Computed values

formula & symmetry & case & functional & remark & result \\
\hline
Zn4SnTe5 & I4/mmm & - & DFT-HSE06 & - & energy of formation -0.25 eV/atom \\
manganese cobalt iron nitride (MnCo₂FeN) & P4/mmm, No. 123 & - & DFT-r2SCAN & - & density 7.473 g/cm³; mean distance to the nearest neighbour 2.038 Å; lattice constant a 3.746 Å; lattice constant c 3.843 Å; mean distance from the Fe site to its 12 nearest neighbours 2.672 Å \\
ordered Ga₀.₄Al₀.₆N & Imm2, No. 44 & - & DFT-r2SCAN & - & mean electron mass 0.27 m_e \\
CaAu2Si2 & I4/mmm & - & PBEsol+SOC & - & density of states within about 0.2 eV of the Fermi level 0.280 states/eV per atom \\
zirconium titanium nitride (ZrTi₂N₃) & R32, No. 155 & - & DFT-r2SCAN & - & phonon-limited resistivity at 300 K 25.3 μΩ cm \\
ordered MoGe₀.₅Si₁.₅ & C2, No. 5 & - & optB88-vdW & - & density of states within about 0.2 eV of the Fermi level 0.263 states/eV per atom \\
magnesium lanthanum bismuth oxide (Mg₂LaBiO₆) & R-3, No. 148 & - & DFT-HSE06 & - & lowest optical phonon at the zone centre (negative if imaginary) 94.23 cm⁻¹ \\
intermetallic PtNi₃Al₄ & Cmmm, No. 65 & - & DFT-PBEsol & - & phonon-limited resistivity at 300 K 10.3 μΩ cm \\
CsRbGeCl₄ & I4mm, No. 107 & uniaxial strain ε = +1% along [110] & PET-MAD-S 1.6 (machine-learned potential) & - & energy relative to the unstrained cell 0.221 meV/atom; uniaxial stress, positive in tension 0.215 GPa \\
intermetallic Pt₅Zn & P4/mmm, No. 123 & - & DFT-r2SCAN & - & phonon-limited resistivity at 300 K 17.4 μΩ cm \\
intermetallic NiLiZn₅ & P4/mmm, No. 123 & - & DFT-HSE06 & doubtful: it includes the strain energy of another functional's geometry & energy of formation -0.07 eV/atom \\
hafnium vanadium carbide (Hf₃VC₄) & Pm-3m, No. 221 & - & DFT (LDA) & - & energy of formation -0.82 eV/atom \\
intermetallic RhCu₂Al & I4/mmm, No. 139 & - & r²SCAN+rVV10 & - & theoretical band gap 0.00 eV \\
tin cadmium zinc oxide (SnCd₂ZnO₄) & Imma, No. 74 & - & DFT-r2SCAN & - & energy of formation -1.11 eV/atom \\
zinc indium tin nitride (ZnIn₂SnN₄) & I-4, No. 82 & sheared by +2.25% between the [100] and [001] axes & DFT-r2SCAN & - & lowest optical phonon at the zone centre (negative if imaginary) 128.2 cm⁻¹ \\
intermetallic Zr₂MoAg & P4/mmm, No. 123 & - & DFT-PBEsol & without LO-TO splitting & top optical phonon 218 cm-1 \\